Relaxed structures from a DFT study of interstitial Au in GaAl7N8 (Cm)

They can include metastable forms and reference structures, such as a clean host or a free molecule. Learned potentials proposed many of the starting structures, and made any amorphous part.

A periodic cell (Al56AuGa8N64, atomic moments summing to 0.7 μB), relaxed in r2SCAN with forces of up to 0.27 eV/Å left:
129
Lattice="-10.0192 -6.2314 0.0014 10.0192 -6.2314 -0.0014 -0.0004 -6.2314 10.7936" pbc="T T T"
Ga -0.002 -12.461 0.003
N -1.912 -9.358 0.001
Al 0.006 -9.356 0.001
Ga 0.003 -6.214 0.013
N 8.052 -6.238 0
Al 2.709 -4.673 0.744
N -4.587 -4.706 0.799
Al -2.737 -4.637 0.793
N 0.874 -4.584 0.768
Al -2.507 -10.908 0.908
N 0.615 -10.878 0.925
Al 2.532 -10.91 0.919
Al -7.532 -7.791 0.89
Al -2.509 -7.793 0.901
N 0.614 -7.833 0.908
Al 2.493 -7.789 0.89
N 5.645 -7.777 0.921
Al 7.535 -7.815 0.912
N -4.396 -7.737 0.92
N 5.592 -4.707 0.924
N 0.595 -1.601 0.922
Au -0.987 -5.372 2.293
N -1.911 -10.919 2.7
Al 0.006 -10.903 2.701
N 3.15 -10.904 2.699
N -6.903 -7.757 2.665
Al -5.032 -7.803 2.682
N -1.962 -7.839 2.727
Al 0.015 -7.765 2.705
N 3.131 -7.81 2.659
Al 4.998 -7.781 2.683
N 8.125 -7.811 2.717
Al -4.865 -4.665 2.71
N 3.019 -4.67 2.71
Al 5 -4.676 2.704
N -2.844 -4.593 2.732
Al 1.051 -4.632 2.712
Al 0.02 -1.578 2.713
Al -2.491 -12.472 3.594
N 0.594 -12.463 3.593
Al 2.518 -12.428 3.581
N -4.466 -9.37 3.604
Al -2.538 -9.382 3.601
Al 2.546 -9.37 3.586
N 0.628 -9.345 3.553
Al 7.355 -9.271 3.646
N -4.558 -6.328 3.642
N 5.608 -6.218 3.555
N 0.791 -3.042 3.613
Al -7.358 -9.201 3.694
N 5.462 -9.238 3.679
Al 2.668 -6.364 3.689
Al -2.712 -6.296 3.693
N 0.831 -6.325 3.726
Ga -4.951 -12.472 5.435
N -1.91 -12.474 5.392
Al 0.006 -12.469 5.392
N 2.99 -12.465 5.418
N -1.971 -9.351 5.394
N 8.069 -9.356 5.381
Al -4.97 -9.344 5.437
Ga -0.003 -9.342 5.385
N 3.053 -9.346 5.424
Al 4.948 -9.332 5.436
N -1.914 -6.238 5.405
Al 0.009 -6.231 5.404
Ga 0.001 -3.133 5.377
Ga 4.926 -12.477 5.453
N -6.864 -9.335 5.463
N 3.133 -6.24 5.464
Al -2.49 -14.033 6.305
N 0.594 -14.002 6.322
Al 2.48 -14.019 6.331
Al -7.496 -10.906 6.321
N -4.367 -10.871 6.336
Al -2.48 -10.914 6.308
N 0.579 -10.938 6.325
Al 2.463 -10.9 6.317
N 5.599 -10.872 6.317
Al 7.497 -10.909 6.292
N -4.387 -7.817 6.342
Al -2.499 -7.79 6.317
N 0.594 -7.756 6.336
Al 2.483 -7.794 6.323
N 5.642 -7.836 6.339
N 0.627 -4.707 6.317
N -1.898 -14.025 8.088
Al -0.009 -14.02 8.1
N 3.106 -14.029 8.102
Al 5.007 -14.023 8.099
N -6.917 -10.901 8.11
Al -5.017 -10.906 8.103
N -1.905 -10.913 8.099
Al -0.008 -10.91 8.107
N 3.106 -10.904 8.103
Al 5.01 -10.905 8.098
N 8.117 -10.913 8.082
N -1.901 -7.792 8.102
Al -0.011 -7.79 8.104
N 3.102 -7.794 8.097
Al 5.001 -7.799 8.092
Al -0.007 -4.676 8.088
N 5.653 -9.351 8.94
N -4.392 -9.342 8.945
Al -2.475 -15.583 8.983
N 0.571 -15.584 8.986
Al 2.469 -15.58 8.985
Al -7.524 -12.466 8.988
N -4.441 -12.478 8.97
Al -2.538 -12.477 8.955
N 0.622 -12.469 8.957
Al 2.516 -12.473 8.984
N 5.617 -12.463 8.981
Al 7.516 -12.466 8.982
Al -2.498 -9.348 8.983
N 0.587 -9.342 8.985
Al 2.489 -9.341 8.977
N 0.604 -6.23 8.951
N -2.015 -12.468 10.739
N 3.132 -9.297 10.748
N 3.002 -15.568 10.773
Ga -4.958 -15.546 10.767
Ga 4.932 -15.55 10.752
N -6.969 -12.481 10.779
Al -5.08 -12.488 10.75
N 3.178 -12.511 10.759
Al 5.066 -12.494 10.775
N -1.914 -9.363 10.783
Al 0.009 -9.355 10.787

A periodic cell (Al56AuGa8N64, atomic moments summing to 0.7 μB), relaxed in r2SCAN:
129
Lattice="-10.0192 -6.2314 0.0014 10.0192 -6.2314 -0.0014 -0.0004 -6.2314 10.7936" pbc="T T T"
N -1.928 -9.36 0
N -1.928 -3.104 0
Al -2.502 -10.919 0.933
N 0.672 -10.869 0.867
Al 2.548 -10.909 0.868
Al -7.472 -7.786 0.869
N -4.412 -7.756 0.924
Al -2.508 -7.799 0.914
N 0.55 -7.827 0.897
Al 2.431 -7.809 0.852
N 5.569 -7.787 0.901
Al 7.517 -7.775 0.932
N -4.412 -4.706 0.924
Al -2.508 -4.664 0.914
Al 2.431 -4.655 0.852
N 5.569 -4.676 0.901
N 0.55 -4.636 0.897
N 0.672 -1.594 0.866
Al 0.166 -10.768 2.626
N 2.933 -7.897 2.614
N 2.934 -4.566 2.614
Al 0.165 -1.694 2.626
N 3.074 -10.928 2.703
N -1.67 -10.753 2.673
Al 4.783 -7.895 2.671
N 8.348 -7.941 2.672
N -6.945 -7.767 2.704
Al -5.02 -7.774 2.701
N -1.901 -7.779 2.707
Al 0.022 -7.766 2.711
Al -5.02 -4.688 2.7
N -1.901 -4.684 2.707
Al 0.022 -4.697 2.711
Al 4.783 -4.568 2.67
Au 6.524 -6.232 2.841
N 0.507 -12.463 3.615
Al 2.495 -12.463 3.6
Al 2.497 -9.36 3.621
N 5.579 -9.355 3.58
Al 7.513 -9.354 3.585
Al -7.522 -9.334 3.623
N -4.44 -9.339 3.582
Al -2.506 -9.34 3.586
N 0.644 -9.31 3.615
N -4.401 -6.231 3.563
Al -2.492 -6.231 3.6
N 0.623 -6.231 3.601
Al 2.627 -6.231 3.591
N 4.619 -6.231 3.646
N 0.643 -3.152 3.615
Al -1.446 -12.462 3.67
N 3.017 -12.463 5.399
Ga 5.001 -12.462 5.394
N -6.9 -9.366 5.406
Al -4.995 -9.366 5.394
N -1.983 -9.356 5.397
Ga -0.036 -9.349 5.414
N 3.12 -9.329 5.405
Al 5.024 -9.328 5.393
N 8.037 -9.338 5.396
Ga 9.984 -9.344 5.412
N -1.908 -6.231 5.399
Al 0.024 -6.231 5.389
N -1.711 -12.462 5.505
N 2.885 -6.232 5.515
Ga 4.845 -6.231 5.504
Al 0.175 -12.462 5.584
Al 2.551 -14.053 6.323
Al -2.491 -13.999 6.297
Al -7.58 -10.888 6.334
N -4.385 -10.894 6.313
Al -2.492 -10.927 6.297
Al 2.551 -10.873 6.323
N 5.609 -10.87 6.314
Al 7.511 -10.912 6.302
N -4.41 -7.823 6.315
Al -2.508 -7.782 6.303
N 0.558 -7.775 6.336
Al 2.44 -7.807 6.333
N 5.634 -7.799 6.312
N 0.558 -4.687 6.336
N 0.673 -14.039 6.369
N 0.673 -10.885 6.368
N -1.902 -14.022 8.099
Al -0.007 -14.033 8.121
N 3.12 -14.024 8.108
N -6.914 -10.892 8.101
Al -5.015 -10.902 8.089
N -1.902 -10.904 8.099
Al -0.007 -10.893 8.121
N 3.12 -10.902 8.108
Al 5.015 -10.902 8.102
N 8.099 -10.911 8.099
Al 9.994 -10.91 8.104
Al -5.004 -7.792 8.103
N -1.921 -7.784 8.1
Al -0.026 -7.784 8.105
N 3.105 -7.803 8.1
Al 5.004 -7.792 8.088
N -4.388 -9.356 8.938
N 5.632 -9.339 8.937
N 0.624 -6.231 8.945
Al -2.501 -15.58 8.994
N 0.58 -15.587 8.995
Al 2.485 -15.582 8.981
Al -7.498 -12.463 8.98
N -4.423 -12.463 8.978
Al -2.522 -12.463 8.981
N 0.612 -12.463 8.951
Al 2.509 -12.463 8.986
N 5.593 -12.463 8.998
Al 7.496 -12.463 8.994
Al -2.501 -9.345 8.994
N 0.58 -9.339 8.995
Al 2.485 -9.344 8.981
Al -0.028 -15.585 10.777
N 3.046 -15.584 10.759
N -6.887 -12.463 10.776
Al -4.988 -12.463 10.781
N -1.997 -12.463 10.786
Ga -0.051 -12.463 10.781
N 3.06 -12.463 10.789
Al 4.968 -12.463 10.789
N 8.082 -12.463 10.778
Ga -5.026 -9.362 10.762
Al -0.028 -9.341 10.777
N 3.046 -9.343 10.759
Ga 4.993 -9.333 10.76
Ga 0.007 -6.231 10.776

A periodic cell (Al28AuGa4N32, atomic moments summing to 0.7 μB), relaxed in r2SCAN with forces of up to 0.22 eV/Å left:
65
Lattice="-5.0094 -6.2314 -5.3961 5.0094 -6.2314 5.3961 -5.0098 -6.2314 5.3975" pbc="T T T"
Al -5.006 -7.791 -2.685
Al -7.492 -9.422 -1.83
N -4.35 -9.28 -1.799
Al -2.504 -9.28 -1.779
N -4.408 -6.253 -1.793
Al -2.511 -6.254 -1.804
Al -2.501 -3.226 -1.777
N -6.964 -9.411 -0.036
Ga -5.023 -9.362 -0.011
N -1.887 -9.361 0
Al -4.987 -6.254 0.008
N -1.971 -6.255 0.001
N -1.885 -3.143 0.001
N -6.631 -12.485 0.106
N -2.201 -12.484 0.129
Ga -0.187 -12.483 0.095
Al -4.706 -12.485 0.17
N 0.643 -7.851 0.793
N 0.641 -4.656 0.794
Al -7.463 -10.974 0.883
N 0.62 -10.926 0.916
N -4.423 -7.79 0.947
N 0.62 -1.576 0.916
N -4.365 -10.864 0.974
Al -2.511 -10.856 0.96
Al -2.473 -7.802 0.956
Al -2.472 -4.705 0.952
N -1.6 -7.934 2.641
Al 0.297 -7.946 2.606
N -1.599 -4.575 2.639
Al 0.3 -4.56 2.606
N -1.887 -14.056 2.727
N -6.892 -14.012 2.7
Al -5.005 -14.048 2.716
N -6.893 -10.957 2.7
Al -5.005 -10.921 2.717
N -1.887 -10.917 2.726
Al 0.002 -10.946 2.711
Al -5.249 -7.89 2.66
Au -3.48 -6.249 3.216
N -4.374 -12.484 3.534
N -4.432 -15.636 3.567
Al -2.482 -12.486 3.582
N 0.661 -9.457 3.596
N -4.432 -9.332 3.569
Al -2.484 -9.318 3.565
Al -1.314 -6.256 3.637
N 0.584 -6.253 3.589
Al 2.629 -6.253 3.59
Al -4.998 -15.63 5.366
Ga -5.036 -12.485 5.357
N -1.88 -12.484 5.381
Ga -0.014 -9.376 5.383
Al -4.997 -9.337 5.368
N -1.955 -9.327 5.36
Al -2.516 -14.066 6.191
Al -2.517 -10.903 6.191
N 0.586 -10.948 6.341
Al -2.454 -7.765 6.279
N 0.644 -7.874 6.369
Al 2.499 -7.881 6.356
N -2.15 -14.163 8.011
N -2.149 -10.806 8.01
Al -0.241 -10.845 8.054
N -0.478 -12.483 9.005

A periodic cell (Al56AuGa8N64, atomic moments summing to 0.7 μB), relaxed in r2SCAN with forces of up to 0.22 eV/Å left:
129
Lattice="-10.0192 -6.2314 0.0014 10.0192 -6.2314 -0.0014 -0.0004 -6.2314 10.7936" pbc="T T T"
Al -2.51 -10.895 0.916
N 0.55 -10.868 0.898
Al 2.431 -10.887 0.852
Al -7.588 -7.808 0.853
N -4.45 -7.786 0.901
Al -2.501 -7.776 0.927
N 0.671 -7.826 0.865
Al 2.546 -7.785 0.868
N 5.606 -7.756 0.922
Al 7.509 -7.799 0.914
N -4.45 -4.676 0.901
Al -2.501 -4.686 0.927
Al 2.546 -4.678 0.868
N 5.606 -4.706 0.922
N 0.671 -4.637 0.866
N 0.55 -1.595 0.898
N 2.934 -10.795 2.614
N -7.085 -7.898 2.615
Al 0.161 -7.927 2.624
Al 0.16 -4.535 2.624
Al 0.02 -13.997 2.711
N -1.902 -10.916 2.708
Al 0.02 -10.928 2.711
Al 4.785 -10.8 2.671
Al -5.233 -7.893 2.673
N -1.676 -7.941 2.669
N 3.072 -7.768 2.701
Al 4.996 -7.774 2.699
N 8.117 -7.778 2.706
N 3.072 -4.694 2.701
Al 4.996 -4.688 2.699
N -1.676 -4.521 2.67
Au -3.502 -6.23 2.854
Al -2.495 -12.462 3.598
N 0.622 -12.462 3.601
Al 2.629 -12.462 3.592
Al -7.524 -9.361 3.624
N -4.441 -9.355 3.583
Al -2.507 -9.354 3.586
N 0.642 -9.383 3.613
Al 2.495 -9.332 3.623
N 5.578 -9.339 3.581
Al 7.512 -9.34 3.584
N -5.404 -6.23 3.649
N 0.501 -6.231 3.613
Al 2.49 -6.231 3.596
N 5.618 -6.231 3.56
N 0.642 -3.078 3.613
Al -1.45 -6.231 3.67
N -1.908 -12.463 5.395
Al 0.023 -12.462 5.39
N 3.118 -9.364 5.405
Al 5.022 -9.367 5.394
N 8.035 -9.358 5.395
N -6.901 -9.33 5.407
Al -4.998 -9.326 5.395
N -1.984 -9.336 5.397
Ga -0.037 -9.343 5.412
Ga 9.982 -9.35 5.411
N 3.016 -6.231 5.396
Ga 4.999 -6.231 5.391
N 2.883 -12.463 5.517
Ga 4.844 -12.462 5.507
N -1.715 -6.231 5.506
Al 0.168 -6.231 5.585
Al -2.509 -14.013 6.3
N 0.558 -14.006 6.336
Al 2.44 -14.039 6.334
Al -7.47 -10.874 6.323
N -4.411 -10.87 6.314
Al -2.509 -10.912 6.3
N 0.559 -10.918 6.335
Al 2.44 -10.887 6.333
N 5.633 -10.894 6.315
Al 7.525 -10.927 6.298
N -4.386 -7.799 6.316
Al -2.494 -7.767 6.299
Al 2.549 -7.82 6.322
N 5.609 -7.823 6.312
N 0.671 -7.806 6.367
N 0.671 -4.655 6.367
Al -0.006 -17.124 8.12
Al -5.005 -14.022 8.101
N -1.922 -14.016 8.096
Al -0.027 -14.017 8.105
N 3.103 -14.033 8.1
N -6.901 -10.902 8.11
Al -5.006 -10.903 8.101
N -1.921 -10.909 8.097
Al -0.026 -10.909 8.104
N 3.103 -10.893 8.1
Al 5.002 -10.902 8.09
N 8.118 -10.905 8.099
Al -5.017 -7.791 8.092
N -1.901 -7.789 8.101
Al -0.006 -7.801 8.12
N 3.119 -7.793 8.108
N 0.623 -12.463 8.944
N 5.631 -9.354 8.937
N -4.388 -9.34 8.938
Al -2.502 -15.577 8.991
N 0.579 -15.571 8.995
Al 2.485 -15.574 8.981
Al -7.51 -12.463 8.987
N -4.426 -12.463 8.997
Al -2.525 -12.463 8.989
Al 2.52 -12.463 8.978
N 5.595 -12.462 8.979
Al 7.495 -12.463 8.982
N 0.579 -9.355 8.995
Al 2.485 -9.352 8.981
Al -2.502 -9.348 8.991
N 0.61 -6.231 8.952
N -1.929 -15.57 10.791
Al -0.028 -15.573 10.777
N 3.045 -15.574 10.76
Ga 4.992 -15.564 10.76
N -6.958 -12.463 10.79
Al -5.05 -12.463 10.787
N -1.938 -12.463 10.773
Ga 0.005 -12.463 10.776
N 3.128 -12.463 10.773
Al 5.026 -12.462 10.78
N 8.022 -12.463 10.786
Ga 9.969 -12.463 10.78
N -1.929 -9.355 10.79
Al -0.028 -9.353 10.777
N 3.045 -9.351 10.76
Ga 4.992 -9.361 10.76

A periodic cell (Al56AuGa8N64, charge +2, atomic moments summing to 0.8 μB), relaxed in r2SCAN with forces of up to 0.11 eV/Å left:
129
Lattice="-10.0192 -6.2314 0.0014 10.0192 -6.2314 -0.0014 -0.0004 -6.2314 10.7936" pbc="T T T"
N -1.74 -9.328 0.034
N -6.907 -6.241 0.001
Al -5.012 -6.22 0.009
N -1.969 -6.225 0.001
Ga -0.02 -6.22 0.01
Ga 9.996 -6.234 0.002
N 2.923 -3.114 0.038
Al 0.193 -9.331 0.12
Ga 4.798 -3.142 0.237
Al -2.485 -10.91 0.916
N 0.649 -10.903 0.941
Al 2.542 -10.925 0.92
Al -7.57 -7.755 0.926
N 0.665 -7.773 0.943
Al 2.555 -7.761 0.916
N 5.617 -7.753 0.914
Al 7.516 -7.793 0.899
N -4.404 -4.696 0.921
Al 2.449 -4.705 0.922
N 5.633 -4.705 0.943
Al -2.506 -4.649 0.909
N 0.578 -4.642 0.923
N 0.578 -1.581 0.923
N -4.403 -7.746 0.964
Al -2.474 -7.75 0.964
Al -5.006 -10.92 2.731
N -1.888 -10.899 2.697
Al 0.011 -10.91 2.714
N 3.123 -10.91 2.703
Al 5.019 -10.9 2.707
N -6.914 -7.782 2.693
Al -5.021 -7.773 2.745
N -1.879 -7.792 2.717
Al 0.021 -7.785 2.713
N 3.129 -7.788 2.699
Al 5.024 -7.791 2.703
N 8.113 -7.795 2.695
Al 10.007 -7.794 2.698
N -1.906 -4.668 2.7
Al -0.011 -4.668 2.7
N 3.116 -4.677 2.686
N 0.632 -9.349 3.55
N 0.627 -3.114 3.545
Al -2.482 -12.468 3.593
N 0.59 -12.469 3.589
Al 2.495 -12.462 3.585
Al -2.516 -9.35 3.592
Al -7.498 -9.346 3.582
N -4.416 -9.347 3.593
Al 2.531 -9.348 3.59
N 5.604 -9.346 3.608
Al 7.504 -9.348 3.592
N -4.378 -6.223 3.565
Al -2.49 -6.225 3.597
N 0.602 -6.227 3.573
Al 2.504 -6.231 3.573
N 5.65 -6.238 3.557
Al -0.007 -6.246 5.346
N -1.911 -12.481 5.404
Al -0.007 -12.461 5.372
N 3.065 -12.456 5.372
N -1.979 -9.358 5.388
Ga -0.032 -9.355 5.375
N 8.078 -9.357 5.397
N -6.888 -9.343 5.375
Al -4.987 -9.343 5.393
N 3.096 -9.348 5.395
Al 5.002 -9.35 5.402
Ga -5.003 -6.224 5.39
N -1.905 -6.237 5.382
N 3.074 -6.242 5.358
Ga 5.017 -6.236 5.374
Ga 0.01 -3.122 5.369
Al -7.455 -10.909 6.245
Al 2.444 -7.78 6.239
N 0.686 -4.727 6.22
Al -2.506 -14.04 6.29
N 0.651 -13.986 6.27
Al 2.549 -14.02 6.262
N -4.405 -10.878 6.318
Al -2.506 -10.916 6.301
N 0.578 -10.943 6.297
Al 2.46 -10.911 6.258
N 5.642 -10.866 6.332
Al 7.536 -10.922 6.288
N -4.399 -7.815 6.321
Al -2.498 -7.79 6.298
N 0.567 -7.758 6.287
N 5.625 -7.825 6.334
Al 0.167 -13.905 8.027
N 3.008 -10.971 8.037
Al 4.885 -10.994 8.027
N 8.312 -11.033 8.013
N 2.968 -7.708 8.015
Al 4.813 -7.669 8
Al 0.197 -4.887 7.957
N -1.781 -14.02 8.088
N 3.081 -14.03 8.091
N -6.944 -10.901 8.082
Al -5.022 -10.882 8.086
N -1.897 -10.914 8.095
Al 0.017 -10.887 8.091
Al -5.009 -7.79 8.092
N -1.894 -7.805 8.092
Al 0.016 -7.833 8.089
Al -1.337 -15.726 8.881
Al 2.573 -9.339 8.942
N 4.836 -9.349 8.883
N 0.528 -15.612 8.958
Al 2.528 -15.586 8.97
Al -7.512 -12.459 9.01
N -4.443 -12.454 8.978
Al 2.512 -12.464 9.005
Al 7.526 -12.477 8.967
Al -2.51 -12.435 8.991
N 0.632 -12.436 8.986
N 5.607 -12.446 8.975
N 0.618 -9.36 8.987
N -4.403 -9.342 8.955
Al -2.494 -9.349 8.99
N 0.647 -6.298 8.992
Au -3.394 -15.098 9.477
N 3.012 -15.578 10.778
Ga 5.002 -15.572 10.789
Al 5.026 -12.455 10.785
N 3.121 -12.445 10.788
N 8.049 -12.448 10.777
N -1.908 -9.342 10.786
Al 0.007 -9.344 10.775

A periodic cell (Al56AuGa8N64, charge +2, atomic moments summing to 0.8 μB), relaxed in r2SCAN with forces of up to 0.12 eV/Å left:
129
Lattice="-10.0192 -6.2314 0.0014 10.0192 -6.2314 -0.0014 -0.0004 -6.2314 10.7936" pbc="T T T"
N -1.909 -9.333 0.006
N -1.966 -6.219 0.009
Ga -0.005 -6.226 0.007
N -1.911 -3.091 0.001
Al -0.002 -3.114 0.011
Al 7.3 -7.799 0.731
Al -7.33 -7.762 0.786
N 5.465 -7.754 0.833
Al -2.507 -10.886 0.895
N 0.601 -10.863 0.923
Al 2.495 -10.89 0.894
N -4.431 -7.755 0.935
Al -2.509 -7.781 0.909
N 0.613 -7.811 0.932
Al 2.518 -7.779 0.915
N -4.382 -4.684 0.926
Al -2.491 -4.652 0.916
Al 2.488 -4.678 0.902
N 5.628 -4.716 0.913
N 0.6 -4.62 0.941
N 0.755 -1.575 0.922
Au 9.151 -7.231 2.35
N -1.922 -10.877 2.721
Al 0.016 -10.856 2.703
N 3.123 -10.876 2.67
N -6.968 -7.814 2.736
Al -4.979 -7.794 2.719
N -1.917 -7.78 2.705
Al -0.003 -7.785 2.703
N 3.138 -7.795 2.699
Al 5.087 -7.797 2.703
N 7.335 -7.821 2.708
Al -5.014 -4.671 2.687
Al 0.023 -4.683 2.726
N 3.146 -4.746 2.669
Al 5.01 -4.678 2.671
N -1.892 -4.645 2.721
Al -8.827 -7.953 2.819
N 0.736 -12.451 3.605
N -4.457 -9.352 3.61
Al -2.526 -9.313 3.609
N 0.633 -9.337 3.567
Al 2.542 -9.319 3.602
Al 2.506 -6.279 3.593
N -4.416 -6.234 3.564
Al -2.491 -6.223 3.604
N 0.595 -6.247 3.604
N 5.514 -6.178 3.624
Al -2.669 -12.331 3.708
Al 2.671 -12.334 3.663
Al -7.281 -9.566 3.742
N 5.499 -9.41 3.652
Al 7.377 -9.43 3.657
N 0.839 -3.263 3.661
N -1.896 -12.456 5.399
Al 0.009 -12.476 5.416
N 3.091 -12.454 5.44
Ga 5.054 -12.452 5.435
Ga -10.009 -9.355 5.413
Al 4.966 -9.352 5.433
N -1.965 -9.343 5.4
Ga -0.004 -9.344 5.401
N 3.073 -9.346 5.42
N 8.079 -9.336 5.383
N -1.906 -6.22 5.399
Al 0.007 -6.231 5.404
N 3.016 -6.229 5.413
Ga -5.068 -12.458 5.461
N -6.834 -9.368 5.496
Al -4.944 -9.353 5.457
Al -2.51 -14.016 6.306
N 0.633 -13.993 6.315
Al 2.529 -14.027 6.328
N -4.366 -10.888 6.345
Al -2.482 -10.901 6.332
N 0.606 -10.943 6.32
Al 2.497 -10.891 6.328
N 5.637 -10.857 6.336
Al 7.528 -10.896 6.31
N -4.371 -7.812 6.34
Al -2.483 -7.774 6.314
N 0.596 -7.759 6.332
Al 2.484 -7.794 6.32
N 5.617 -7.823 6.322
N 0.612 -4.708 6.337
Al -7.521 -10.915 6.351
Al -0.002 -17.13 8.101
Al -5.001 -14.019 8.104
N -1.896 -14.01 8.091
Al 0 -14.015 8.098
N 3.111 -14.017 8.111
Al 5.01 -14.017 8.109
N -6.897 -10.897 8.117
Al -4.997 -10.901 8.109
N -1.884 -10.902 8.11
Al 0.005 -10.902 8.11
N 3.106 -10.897 8.105
Al 5.007 -10.896 8.099
N 8.126 -10.899 8.096
N -1.897 -7.777 8.105
Al -0.003 -7.784 8.106
N 3.114 -7.789 8.106
Al -2.479 -15.569 8.989
N 0.584 -15.574 8.991
Al 2.483 -15.572 8.986
Al -7.48 -12.451 8.983
N -4.402 -12.462 8.993
Al -2.501 -12.458 8.991
N 0.612 -12.459 8.961
Al 2.501 -12.459 8.991
N 5.592 -12.45 8.988
Al 7.489 -12.445 8.956
N -4.381 -9.346 8.955
Al -2.488 -9.347 8.979
N 0.594 -9.336 9.013
Al 2.497 -9.347 8.98
N 5.644 -9.343 8.952
N 0.641 -6.227 8.952
Ga 0.003 -18.644 10.742
Al 0.003 -15.552 10.79
N 3.011 -15.579 10.782
N 8.044 -12.457 10.765
N -6.866 -12.416 10.779
Al -4.958 -12.434 10.784
N 3.061 -12.442 10.786
Al 4.943 -12.432 10.758
Ga -5.077 -9.377 10.758
N 3.078 -9.364 10.779
Ga 5.039 -9.361 10.772

A periodic cell (Al28AuGa4N32, charge +2, atomic moments summing to 0.7 μB), relaxed in r2SCAN with forces of up to 0.30 eV/Å left:
65
Lattice="-5.0094 -6.2314 -5.3961 5.0094 -6.2314 5.3961 -5.0098 -6.2314 5.3975" pbc="T T T"
Al -5.011 -7.848 -2.693
Al -2.562 -6.242 -1.86
N -4.389 -9.374 -1.783
Al -2.483 -9.377 -1.772
N -4.434 -6.264 -1.828
Ga -0.274 -6.66 -0.263
Al -0.18 -2.975 -0.075
N -6.909 -12.49 0.045
Al -5.015 -12.463 0.038
N -1.967 -12.454 0.014
Ga -0.031 -12.495 0.036
N -6.962 -9.373 0.034
N -1.913 -9.359 0.035
Al -0.021 -9.443 0.03
Al -4.859 -6.334 -0.03
N -2.086 -6.257 0.004
N -2.079 -3.059 -0.044
Ga -5.02 -9.378 0.051
N -4.404 -10.95 0.949
Al -7.517 -10.942 0.917
Al -2.522 -10.913 0.928
N 0.612 -10.933 0.933
N 0.584 -7.904 0.91
Al -2.442 -4.636 0.949
N 0.614 -1.626 0.931
Al -2.543 -7.856 0.968
N -4.401 -7.806 0.963
N -0.124 -4.339 1.144
Al -5.031 -14.085 2.653
N -1.893 -14.061 2.71
N -6.922 -14.046 2.722
N -6.913 -10.927 2.712
Al -5.022 -10.932 2.712
N -1.921 -10.922 2.724
Al -0.029 -10.934 2.691
Al -5.027 -7.817 2.721
N -1.912 -7.818 2.725
Al -0.029 -7.791 2.69
N -2.102 -4.704 2.821
Al -0.203 -4.67 2.942
N -4.404 -12.534 3.5
N 0.627 -9.363 3.463
Al 2.492 -9.351 3.535
Al -2.474 -12.493 3.57
N -4.439 -9.379 3.628
Al -2.513 -9.377 3.637
N -4.384 -6.33 3.628
N 0.568 -6.237 3.615
Al 2.506 -6.22 3.597
N -4.418 -15.554 3.651
Al -2.546 -15.552 3.658
Al -2.523 -6.315 3.675
Ga 0.185 -9.208 5.273
N -1.796 -12.508 5.396
N -1.794 -9.286 5.378
Au -3.55 -11.549 6.094
Al -2.485 -14.075 6.329
N 0.504 -10.931 6.333
Al -2.495 -7.819 6.314
N 0.629 -7.733 6.332
Al 2.488 -7.749 6.324
Al -1.416 -10.771 6.373
N -1.91 -14.013 8.099
N -1.733 -10.902 8.195
Al 0.194 -10.95 8.273
